the transition state of the gas-phase ligand exchange PtH2(MeCp)(CH3) + AlH3 → PtH3(MeCp) + AlH2(CH3), singlet path, step 2 of 2 by ωB97X-D3(BJ) → Pt–C distance (bond broken in the reaction) 2.35 angstrom, Mayer bond order of the Pt–C bond broken in the reaction 0.31, Al–H distance (bond broken in the reaction) 2.13 angstrom, Mayer bond order of the Al–H bond broken in the reaction 0.15, Pt–H distance (bond formed in the reaction) 1.57 angstrom, Mayer bond order (MBO) of the Pt–H bond created during the reaction 0.74